{"formula": "Mg3CdTe4 (magnesium cadmium telluride)", "sg": "P-43m", "case": "As interstitial (As_i), ordered phase of the alloy", "xc": "r2SCAN+rVV10 with HSE06 band edges", "remark": "a lower state may be missing; the guest may have taken a host atom's site; spin-orbit coupling matters here, and is left out; an unsure finite-size correction; the host's gap may be too narrow", "ε(3+/+) − E_v [eV]": 0.45, "E_c − ε(3+/+) [eV]": 2.30}
{"formula": "a single Nb adatom on TiN(111), with a full layer of O in the places of the next N", "case": "unreacted with the surface", "xc": "DFT-PBEsol", "remark": "the same calculation in r2SCAN+rVV10 missed its lab check; the program warned about an electronic state; an idealized termination", "adatom binding energy E_b, free-atom reference (positive = bound) [eV]": 6.11}
{"formula": "third transition state in the aqueous cleavage of the Si-Si bond of SiH2(OH)-SiH3 (a cluster model of silicon) by F⁻ with NH4⁺", "case": "3 further explicit waters, etchant at 1 mol/L, its parts already together, associative path; at this point: H transfer", "xc": "B3LYP-D4/C-PCM", "Si–Si(leaving group) distance [Å]": 4.125, "abs(ν_imag) [cm⁻¹]": 519}
{"formula": "Cl_O in amorphous In-Ga-Zn-O (In:Ga:Zn = 1:1:4)", "case": "site-averaged", "xc": "HSE06 + transition-state theory with r2SCAN prefactors", "remark": "a learned potential made the glass; not checked against measurements; a lower hop is often missed; one hop doesn't show how mobile it is", "log10 of the lowest-barrier hop rate per second, charge +1, Cl moving to another site, at 100 °C": -5.2, "log10 of the lowest-barrier hop rate per second, charge +1, Cl moving to another site, at 250 °C": 0.0, "log10 of the lowest-barrier hop rate per second, charge +1, Cl moving to another site, at 400 °C": 2.8}
{"formula": "monoclinic zirconia", "sg": "P21/c", "case": "Tc replacing Zr (Tc_Zr), spin-polarized, total moment 1 μB at charge state -2 and 2 μB at charge state -3", "xc": "DD-r2SCAN", "remark": "the spin is unsure; one charge is never the lowest (negative U)", "ε(2−/3−) − E_v [eV]": 5.45, "E_c − ε(2−/3−) [eV]": 0.56}
{"formula": "amorphous oxide with a metal composition of In:Ga:Zn = 1:1:2", "case": "In atom (neighbours O at 2.06, 2.08, 2.09, 2.19 and 2.41 Å; nearest metal Ga at 2.88 Å), quenched, defect-free, sample ID 8", "xc": "r2SCAN ΔSCF", "remark": "not checked against measurements; a learned potential made the glass", "In 3d core-level shift (CLS) from the mean In binding energy in the pristine film [eV]": 0.26}
{"formula": "Si-N bond breaking by H2O (NH3-assisted, aqueous, Si3N4 cluster model Si(NHSiH3)(NH2)2-NH2)", "case": "3 additional explicit water molecules, 1 M etchant, associative mechanism", "xc": "PBE0-D3(BJ)/SMD//B3LYP-D4", "remark": "this method missed its lab check; the change with temperature is unreliable; ωB97M-V's Si-N barriers are far below those from measured etch rates", "common logarithm of the transition-state theory (TST) rate per bond per second in 1 molar etchant at 80 °C": 2.4}
{"formula": "amorphous indium-gallium oxide (1:5 In:Ga)", "case": "Ga atom (bonded to 5 O at 1.80 to 2.08 Å), quenched, defect-free, sample ID 5", "xc": "r2SCAN with semicore states", "remark": "such values missed their lab check; a learned potential made the glass", "⁷¹Ga quadrupolar coupling constant C_Q [MHz]": -31.3}
{"formula": "cubic gallium arsenide", "case": "H–vacancy complex (H_i–v_As), magnetic moment 0 μB in charge state 0 and 1 μB in charge state -1, metastable configuration in charge states 0 and -1", "xc": "DFT-HSE06", "remark": "one charge is never the lowest (negative U); such energies were too low in their lab check", "vertical absorption energy for exciting an electron from the defect at charge -1 to the conduction band [eV]": 0.54, "classical (Franck-Condon) emission energy for radiative hole capture at charge -1 [eV]": 0.81}
{"formula": "low quartz (silica)", "case": "H–N complex (H_i–N_O), net magnetization 1 μB (q = -1), 0 μB (q = -2), metastable geometry for q = -2", "xc": "DFT-r2SCAN", "remark": "one charge is never the lowest (negative U); the pair isn't bound at some charges; from an extrapolated curve; such values missed their lab check", "reorganisation energy λ for q = -2, starting at the q = -1 equilibrium geometry [eV]": 3.33}
{"formula": "aqueous cleavage of the Ge-O bond in Ge(GeH3)(OH)2-OGeH3 (cluster model of germanium's native oxide) by HF2⁻", "case": "3 additional explicit water molecules, 1 M etchant, associative mechanism", "xc": "ωB97M-V/SMD//B3LYP-D4", "remark": "this method missed its lab check", "gas-phase electronic contribution to the activation free energy at 25 °C [kJ/mol]": -68.4, "continuum solvation contribution to the Gibbs energy of activation at 25 °C [kJ/mol]": 40.8, "zero-point energy contribution to the Gibbs free energy of activation at 25 °C [kJ/mol]": 8.6, "thermal contribution to the activation enthalpy (excluding zero-point energy) at 25 °C [kJ/mol]": -1.3, "−TΔ‡S (25 °C) [kJ/mol]": 61.3}
{"formula": "rock-salt magnesium oxide", "case": "H–B complex (H_i–B_Mg), charge +1, spin 1/2, about Cs symmetry, nucleus: O with 1 B at 1.51 Å and 5 Mg at 2.10 to 2.38 Å, 1.51 Å from the atom with the most spin, mean of 2 alike", "xc": "DFT-HSE06", "remark": "this charge is never the stable one", "¹⁷O principal hyperfine coupling constant (smallest in magnitude) [MHz]": -32.6, "¹⁷O principal hyperfine coupling constant (middle by magnitude) [MHz]": -32.8, "largest-magnitude principal value of the ¹⁷O hyperfine tensor [MHz]": -60.8, "core-polarisation term of the isotropic ¹⁷O HFCC [MHz]": 6.38}
{"formula": "substitutional K on the Ti site in amorphous TiN", "case": "mean over sites", "xc": "DFT-r2SCAN", "remark": "not checked against measurements; a learned potential made the glass; some hops end in hardly any well; sites were chosen for an easy hop of the host's atom", "vacancy-mediated migration barrier into an adjacent Ti vacancy [eV]": 0.71}
{"formula": "decomposition of AlH(CH3)2* to AlH(CH3)* + CH3* on F-covered Al/Rh-terminated RhAl(110) at 11.9 F/nm²", "case": "in-plane cell area 1.01 nm²", "xc": "r2SCAN+rVV10//rev-vdW-DF2", "remark": "the same calculation in rev-vdW-DF2 missed its lab check on clean surfaces' barriers; the surface itself rearranges; an adsorbed state may be short-lived; it may split as it lands; the layer has a lower arrangement that the search missed; may include a further rebuilding of the surface", "forward activation barrier from the adsorbed reactant [eV]": 0.24}
{"formula": "β-gallium oxide", "case": "vacancy–Al complex (v_O–Al_Ga), CN(Ga site) = 6 O at 2.00 Å on average, CN(O site) = 3 Ga at 1.87 Å on average, total moment 1 μ_B in the +1 charge state and 0 μ_B in the 0 charge state, using the metastable structure of the +1 charge state", "xc": "DFT-r2SCAN", "remark": "one charge is never the lowest (negative U); the pair isn't bound at some charges; the host also self-traps holes; such barriers missed their lab check, and real ones can be far lower", "hole capture barrier from Marcus theory (initial charge state 0) [eV]": 0.00}
{"formula": "MoCl5 on the clean bixbyite In2O3(111) surface", "case": "coverage 0.56 per nm², reacted: split into MoOCl3 (with O from the surface, on In and O) and 2 × Cl (on In), 2 Mo-Cl bonds opened", "xc": "RPBE-D3//r2SCAN+rVV10", "remark": "not checked against measurements; other products may be lower", "energy change on reactive adsorption of the gas-phase molecule (negative if exothermic) [eV]": -5.23}
{"formula": "HfZrO4 (HZO)", "sg": "P21", "case": "Be replacing Hf (Be_Hf), ordered phase of the alloy", "xc": "DFT-HSE06", "remark": "this charge state isn't settled", "nearest-neighbor Be-O distance (charge state 0) [Å]": 1.63, "off-center displacement of Be (charge state 0) [Å]": 0.82, "nearest-neighbor Be-O distance (charge state -2) [Å]": 1.55, "off-center displacement of Be (charge state -2) [Å]": 1.05}
{"formula": "reaction Me-amd* → CH3NC(CH3)NCH2* + H* on Ru(10-15) precovered with 17.7 Si per nm²", "case": "1.35 nm² cell, Me-amd: N,N'-dimethylacetamidinate", "xc": "r2SCAN+rVV10//rev-vdW-DF2", "remark": "the same calculation in rev-vdW-DF2 missed its lab check on clean surfaces' barriers; an adsorbed state may be short-lived; the surface itself rearranges; the layer rearranges into a lower form than its reference; the layer is metastable; a lower path, on which other bonds change too, may exist", "reverse barrier referenced to the products adsorbed separately [eV]": 2.09}
{"formula": "regular Si-Si bond near the SiO2/Si0.75Ge0.25(001) interface with Si0.75Ge0.25 strained to Si", "case": "1.6 Å into the Si0.75Ge0.25 from interface 1, total charge 0, reaction: Si-Si + H2S → Si-SH + H-Si", "xc": "r2SCAN + transition-state theory with a kT/h prefactor", "remark": "one path at one site in one model; an end point may not be fully relaxed; more than one step, with one saddle converged; the products have a lower arrangement; not checked against measurements", "log10 k_r (s⁻¹, ZPE-corrected, T = 125 °C)": 0.7, "log10 k_r (s⁻¹, ZPE-corrected, T = 400 °C)": 5.9}
{"formula": "ZB indium phosphide", "case": "Nb replacing In (Nb_In), ground-state configuration in each charge state", "xc": "DFT-HSE06", "isotropic elastic dipole in charge state +2 with the Fermi level at the VBM (positive for lattice expansion) [eV]": 0.2}
{"formula": "missing As atom with added H near the Al2O3-on-In-terminated-InAs(001) interface", "case": "interface 1 (cation-terminated upper (001) face of InAs under Al2O3), 2.0 Å into InAs", "xc": "HISS", "remark": "one site in one model; a metastable level in HSE06; includes a wider rearrangement of the stack; its depth differs with its charge; the same calculation in HSE06 missed its lab check", "defect transition level (+1/0) above E_V of InAs [eV]": 0.40}
{"formula": "reaction iPr-amd* → CH3CH(CH3)NCCH3* + CH3CH(CH3)N* on Ni/Si-terminated NiSi(010) (axes b < a < c)", "case": "iPr-amd: N,N'-diisopropylacetamidinate", "xc": "RPBE//rev-vdW-DF2", "remark": "not checked against measurements; may include a sideways shift of the top layer, which this method favours", "reaction energy E_rxn, non-interacting separate adsorbates [eV]": -0.73}
{"formula": "SnSSe on ZrS2 with the Se plane at the interface (Se-Sn-S upward), sliding from AbC AbC to AbC BcA stacking", "case": "stacking order: bottom → top, anions: uppercase, in-plane lattices: strained to match", "xc": "rev-vdW-DF2", "remark": "not checked against measurements", "lattice constant [Å]": 3.706, "change in the electrostatic potential step (top vacuum minus bottom vacuum) [mV]": -65.3, "reversible 2D polarisation P_⊥ (half the absolute change in perpendicular dipole moment per unit area) [pC/m]": 0.289}
{"formula": "NbAl3 (niobium trialuminide)", "sg": "I4/mmm", "case": "D022 structure, shear on the (110) plane in the [1-10] direction, remaining stresses relaxed to zero", "xc": "DFT-PBEsol", "remark": "the same calculation in r2SCAN missed its lab check; in r2SCAN an instability sets in before the peak", "ideal shear strength (first maximum of the true stress) [GPa]": 11.5}
{"formula": "amorphous indium-gallium oxide (2:1 In:Ga)", "case": "In atom (bonded to 5 O; 3.68 Å from the defect) at an O vacancy holding one H (charge +1; as H on metal; the missing O was bonded to 2 In and 1 Ga; nearest metals In at 1.9 Å, Ga at 2.0 Å, In at 2.5 Å, In at 3.4 Å and In at 3.4 Å)", "xc": "LAK on r2SCAN geometries", "remark": "such values missed their lab check, which had only other elements; a learned potential made the glass", "¹¹⁵In C_Q [MHz]": -184}
{"formula": "amorphous Ta72N18O10 (a-Ta72N18O10)", "case": "amorphized by a melt-quench cycle", "xc": "r2SCAN on PBEsol geometries", "remark": "a learned potential made the glass", "rough Ta-derived fraction of the atom-projected DOS at the Fermi level [%]": 96, "rough N-derived fraction of the atom-projected DOS at the Fermi level [%]": 2, "rough O-derived fraction of the atom-projected DOS at the Fermi level [%]": 2}
{"formula": "Al(CH2)(CH3)Cl···OH product complex formed by gas-phase abstraction from Al(CH3)2Cl by atomic oxygen", "case": "in the S = 1 spin state", "xc": "PBE0-D3(BJ)//ωB97X-D3(BJ)", "remark": "not checked against measurements", "H − H(separated reactants) at 298 K [kJ/mol]": -228.2}
{"formula": "amorphous indium-zinc oxide (2:1 In:Zn)", "case": "In atom (bonded to 6 O at 2.05 to 2.52 Å), quenched, defect-free, sample ID 5", "xc": "r2SCAN with semicore states", "remark": "such values missed their lab check, which had only other elements; a learned potential made the glass", "¹¹⁵In C_Q [MHz]": -206}
{"formula": "amorphous In-Ga-Zn oxide (In:Ga:Zn = 4:2:3)", "case": "O atom (bonded to 1 In, 1 Ga and 2 Zn; 3.71 Å from the defect) at interstitial H (charge +1; as a hydroxyl; nearest metals In at 2.6 Å, In at 2.7 Å, In at 2.8 Å, In at 2.9 Å and Ga at 3.1 Å)", "xc": "LAK on r2SCAN geometries", "remark": "such values missed their lab check; a learned potential made the glass", "oxygen-17 quadrupolar coupling C_Q [MHz]": -2.39}
{"formula": "initially bare Si0.5Ge0.5(100), with buckled dimers (p(2×2)), after adsorbing 6.5 H per nm²", "case": "1.23 nm² cell", "xc": "r2SCAN+rVV10", "remark": "from a provisional projection; one random arrangement of the alloy", "mean ICOHP of the intact back bonds to Ge, Si before the modification (surface Ge bonded to 1 H of the added atoms) [eV]": -4.74, "mean ICOHP of the intact back bonds to Ge, Si after the modification (surface Ge bonded to 1 H of the added atoms) [eV]": -5.16}
{"formula": "ZnInGaO4 (indium gallium zinc oxide)", "sg": "R3m", "case": "Pt replacing Ga (Pt_Ga), chemically ordered cell, 1E20 defects/cc, each of charge -1, Pt relaxes away from the substitutional site, carrier scattering of phonons omitted, direction-averaged", "xc": "PBEsol (partly with r2SCAN force constants) + T-matrix and Boltzmann transport", "remark": "the same calculation in r2SCAN missed its lab check on dopants that give free carriers; the defect's scattering is probably a little low; the real, disordered material conducts heat much less well", "κ_lat at 300 K with boundary scattering (L = 20 nm) [W m-1 K-1]": 4.29, "κ_lat at 300 K with boundary scattering (L = 100 nm) [W m-1 K-1]": 6.72, "κ_lat at 300 K with boundary scattering (L = 1000 nm) [W m-1 K-1]": 10.8}
{"formula": "4H-silicon carbide", "sg": "P63mc", "case": "Ag interstitial (Ag_i), 4H polytype, charge state 0, S = 1/2, approximately Cs symmetry", "xc": "DD-PBE0 on HSE06 geometries", "remark": "this charge is never the stable one", "total spin-up minus spin-down population of the Ag atoms [electrons]": 0.02, "total spin-up minus spin-down population of the C atoms [electrons]": 0.40, "total spin-up minus spin-down population of the Si atoms [electrons]": 0.58}